First-principles data

DFT-r2SCAN predicts that Cu₃Au₂Zn₈ (Cmmm, orthorhombic) has a field gradient Vzz (Au) of -14.9 ×10²¹ V/m², a field gradient's asymmetry (Au) of 0.33, a quadrupole coupling size (Au) of 197 MHz and a highest NQR line (Au) of 100 MHz.
DFT-r2SCAN gives Ba₅MgAg₂ (I4/mcm, tetragonal) a field gradient Vzz (Mg) of -0.46 ×10²¹ V/m², a quadrupole coupling size (Mg) of 2.19 MHz, a highest NQR line (Mg) of 0.658 MHz, a field gradient Vzz (Ag) of -4.87 ×10²¹ V/m² and a field gradient's asymmetry (Ag) of 0.81.
r2SCAN+SOC gives Hf2Fe5B4 (Fmmm) an orbital moments (spins along b, Hf) of -0.031 μB.
r2SCAN with HSE06 band edges predicts that Nb replacing Ti (Nb_Ti) in monoclinic Bi₄Ti₃O₁₂ (2a site at x = 0.83, y = 0.25, z = 0.49, growth conditions giving the lowest defect formation energy) (remark: further charges may be stable) has a formation energy with Fermi level at valence band top (charge +1) of -2.25 eV.
DFT-r2SCAN gives Ti₂WFe (P4/mmm, tetragonal) a mean spins by Hirshfeld partitioning (Fe) of 1.84 μB.
Measurements on CsAuBr3 (I4/mmm) find a band gap of 1.6 eV. G0W0 from r2SCAN, plus r2SCAN's shift by spin-orbit coupling predicts that tetragonal CsAuBr₃ perovskite (I4/mmm, tetragonal) (r2SCAN+rVV10 optimized structure) has a computed band gap of 0.89 eV.
r2SCAN+rVV10 with HSE06 band edges gives Bi₄Si₃O₁₂(100) covered by orthorhombic BiVO₄(010) (remark: this method missed its lab check) a valence offset (film less substrate) of -0.03 eV and a conduction offset (film less substrate) of -1.34 eV.
DFT-r2SCAN gives In₃AlN₄ (Cm, monoclinic) a hole polaron mass of 1.3 m_e.
DFT-r2SCAN predicts that Y12Co6Bi (Im-3) has a mean spins by Hirshfeld partitioning (Co) of 0.83 μB.
DD-RSH-CAM gives an O monovacancy (V_O) in Pb₂ZrTiO₆ (I4mm, tetragonal) (at (0, 0, 0.45), Wyckoff 2a) (remark: further charges may be stable) a transition level above valence band (+2/0) of 3.18 eV and a transition level below conduction band (+2/0) of 0.67 eV.
r2SCAN+rVV10 with HSE06 band edges predicts that Sb replacing Mo (Sb_Mo) in 2H-MoS₂ (remark: further charges may be stable) has a transition level above valence band (0/-1) of 0.33 eV and a transition level below conduction band (0/-1) of 1.14 eV.
r2SCAN with hybrid band edges gives single-layer MoS₂ with an a-Tm₂O₃ overlayer (remark: a learned potential made the glass; this method failed its lab check; 4f levels left out) a hole barrier of 0.246 eV.
DFT-r2SCAN gives Y₆Co₂Pd (Immm, orthorhombic) a Curie Weiss temperature of 325 K and a magnon bandwidth of 625 meV.
r2SCAN with HSE06 band edges gives interstitial O in Ba5Ta4O15 (P-3m1) (in the growth that favours it most) a formation energy with Fermi level at valence band top (charge +4) of -0.78 eV, a formation energy with Fermi level at valence band top (charge +3) of -0.41 eV and a formation energy with Fermi level at valence band top (charge +2) of 0.35 eV.
r2SCAN+SOC gives Ni6IrPt (P4/mmm) a magnetic anisotropy constant of 5.88 MJ/m³, a magnetic anisotropy energy of 0.49 meV per magnetic atom, a magnetic anisotropy field of 18 T, a magnetic hardness parameter of 3.37 and a bound on the energy product of 130 kJ/m³.
DFT-r2SCAN gives 193Ir Mössbauer spectroscopy of CaIrF₅ (C2/c, monoclinic) a quadrupole splitting (Ir) of -3.81 mm/s, a field gradient Vzz (Ir) of -22.7 ×10²¹ V/m² and a field gradient's asymmetry (Ir) of 0.75.
r2SCAN+SOC gives CoNi₂Pt (I4/mmm, tetragonal) an orbital moments (spins along c, Co) of 0.070 μB, an orbital moments (spins along a, Co) of 0.080 μB and an orbital moments (spins along a, Ni) of 0.020 μB.
DFT-r2SCAN gives topaz (Al₂SiO₄F₂) a hole polaron mass of 14 m_e.
DFT-HSE06 predicts that RbCl₂F₈ (C2/m, monoclinic) has a sizes of the largest moments within atomic spheres (Cl) of 0.13 μB and a sizes of the largest moments within atomic spheres (F) of 0.11 μB.
r2SCAN+SOC predicts that Co₂Pt₇ (Fmmm, orthorhombic) has a magnetic anisotropy constant of 0.52 MJ/m³, a magnetic anisotropy energy of 0.21 meV per magnetic atom, a magnetic anisotropy field of 2.3 T, a magnetic hardness parameter of 1.42 and a bound on the energy product of 65 kJ/m³.
r2SCAN+rVV10 with HSE06 band edges gives a Sn monovacancy (V_Sn) in SnGe₇Te₈ (R3m, rhombohedral) (defect formation energy minimized over growth conditions) (remark: Its formation energy is below zero at every Fermi level, so either the crystal takes up this defect in bulk, or a competing phase that would limit it isn't listed) a formation energy with Fermi level at valence band top (charge 0) of -0.33 eV, a formation energy with Fermi level at valence band top (charge -1) of -0.33 eV and a formation energy with Fermi level at valence band top (charge -2) of -0.32 eV.
DFT-r2SCAN gives Eu2IrGa3 (P63/mmc) a quadrupole coupling size (Ir) of 95.6 MHz and a highest NQR line (Ir) of 48.7 MHz.
DFT-r2SCAN predicts that Ta3NbAu (P-1) has a field gradient Vzz (Au) of -9.39 ×10²¹ V/m² and a field gradient's asymmetry (Au) of 0.36.
HSE06+SOC gives conduction-band electrons in Cs₂S (Pnma, orthorhombic) a Seebeck coefficient at 900 K (doping 1e+18 per cm³) of -503 μV/K, a Seebeck coefficient at 900 K (doping 1e+19 per cm³) of -309 μV/K and a Seebeck coefficient at 900 K (doping 1e+20 per cm³) of -147 μV/K.
DFT-r2SCAN predicts that Na2CaHgF6 (R3) has a field gradient Vzz (Hg) of 6.22 ×10²¹ V/m² and a field gradient's asymmetry (Hg) of 0.00.
DFT-r2SCAN gives Y₅Ta₂C₇ (Cmmm, orthorhombic) an energy of formation of -0.54 eV/atom.
r2SCAN+rVV10 gives BP(111)B/KLaO₂(0001) a work of separation of 0.31 J/m², a shortest distance across of 3.27 Å and an interface dipole of 2.34 eV.
r2SCAN+SOC gives free holes in RbCuPdSe₅ (P2₁/m, monoclinic) (remark: The undoped crystal's own electrons and holes change the coefficient by 10 μV/K or more up to 10¹⁸ per cm³ at 900 K, and the second set's often at heavier doping and lower temperature too. Those values hang on the gap, and on giving electrons and holes the same relaxation time. r2SCAN usually makes a gap too narrow) a highest power factor over relaxation time (600 K) of 24 ×10¹⁰ W/(m K² s) and a highest power factor over relaxation time (900 K) of 26 ×10¹⁰ W/(m K² s).
HSE06 with a spin-orbit shift predicts that the PtSeS/PbI₂ vdW heterojunction has a computed lower sheet's gap of 2.450 eV and a computed upper sheet's gap of 2.111 eV.
DFT-r2SCAN predicts that a neutral In vacancy in Ti4InN (Cmcm) (In-rich) (remark: ends as Ti on In's site beside a vacancy of Ti) has a defect formation energy of 2.25 eV.
r2SCAN+rVV10 predicts that BaZrP (P4/nmm, tetragonal) has a plasma frequency of 2.04 eV, a rms Fermi velocity of 3.49 ×10⁵ m/s, a resistivity times mean free path of 44.3 ×10⁻¹⁶ Ω m², a lowest plasma frequency of 1.70 eV, a highest plasma frequency of 2.20 eV and a resistivity times mean free path along best axis of 40.7 ×10⁻¹⁶ Ω m².
DFT-r2SCAN predicts that PdAu₂Zn₃ (P4/mmm, tetragonal) has a quadrupole coupling size (Au) of 24.6 MHz and a highest NQR line (Au) of 12.3 MHz.